Simulation summary

ZnTiN$_{2}$ (zinc titanium nitride) (space group I-42d, tetragonal) by DFT (r2SCAN) → root-mean-square displacement of Zn along one axis at 0 K 0.042 angstrom, root-mean-square displacement of Ti along one axis at 0 K 0.038 angstrom, root-mean-square displacement of N along one axis at 0 K 0.053 angstrom
Sr$_{3}$Hf$_{2}$O$_{7}$ (space group Ccce, orthorhombic), electron carriers by r2SCAN with spin–orbit coupling → maximum power factor per unit relaxation time (PF/τ) for Seebeck magnitudes ≥ 100 μV/K at 300 K 11 ×10¹⁰ W/(m K² s)